Task: estimate the r²SCAN+rVV10 result for a neutral interstitial copper atom (Cu_i) in TiMoSeTe3 [P-1, no. 2] (24-atom cell).
Answer: largest atomic shift in the host crystal 0.147 Å

Q: What does PBEsol+DMFT give for the (100) facet of TaCo2Ni [I-4m2, no. 119] (5.4 Å film)?
A: The theoretical band gap is 0.00 eV.

Task: estimate the vdW-DF2 result for Y4SnSbSeS [P2/m].
Answer: cell volume per atom 28.4 Å³/atom

Task: estimate the r2SCAN result for a neutral bromine-on-sulfur antisite defect (BrS) in Cs2NbSBr5 [I4mm, no. 107] (36-atom cell).
Answer: total spin magnetic moment of the cell 1 Bohr magnetons and maximum site-projected spin moment 0.747 Bohr magnetons

Task: estimate the r²SCAN+rVV10 result for copper incorporated on the nickel sublattice (CuNi) in nickel germanide (NiGe) [P4/nmm, no. 129] (1 in 16).
Answer: near-Fermi-level density of states (DOS, window half-width ≈ 0.4 eV) 0.357 states/eV per atom

Q: What does r2SCAN give for MgCd4Zn3S8 [Cm]?
A: The formation enthalpy is -0.97 eV per atom.

Task: estimate the PBEsol result for the (10-10) facet of Ti4Ru [R-3m, no. 166] (8.9 Å film).
Answer: work function φ 3.56 eV

Task: estimate the r²SCAN+rVV10 result for Pd2Ni6N [Fm-3m, no. 225].
Answer: cell volume per atom 10.9 Å³/atom

Task: estimate the optB88-vdW result for the (11-20) facet of Ta2W [P-3m1, no. 164] (9.1 Å film).
Answer: work function φ 4.92 eV

Q: What does PBEsol give for As substituting for P in MgCrP2O7 [C2] (25% As)?
A: The theoretical HOMO-LUMO gap is 0.573 eV.

Task: estimate the PBEsol result for HfTa2MoC3 [R3m, no. 160].
Answer: theoretical band gap 0.00 eV

Q: What does HSE06 give for K2LaReN4 [I-4, no. 82]?
A: The theoretical band gap is 3.07 eV.

Task: estimate the r2SCAN result for LuBiO4 [P2/c, no. 13].
Answer: electron band mass 0.29 m₀

Q: What does PBEsol give for a neutral Co-on-Ti antisite (next to 10 Al and 2 Co) in Ti3CoAl8 [P2/m] (24-atom cell)?
A: The near-Fermi-level density of states (DOS, window half-width ≈ 0.4 eV) is 0.540 states/eV per atom.

Task: estimate the PBEsol result for ScNiCu [I4mm, no. 107].
Answer: elastic constant C13 101.4 GPa, elastic constant C33 187.9 GPa, elastic constant C44 52.88 GPa and Poisson's ratio from the Hill-averaged bulk and shear moduli 0.380

Q: What does PET-OMAD-S (machine-learned potential) give for Ag3SiTe4 [Pmn2_1, no. 31]?
A: The Hill-averaged shear modulus GH is 9.79 GPa, the polycrystalline Young's modulus (Hill) is 27.45 GPa, the Poisson's ratio from the Hill-averaged bulk and shear moduli is 0.402, the longitudinal wave speed cL in a polycrystal is 3.144 km s⁻¹, the S-wave velocity of the polycrystalline material is 1.271 km s⁻¹ and the ΘD (elastic) is 138.6 K.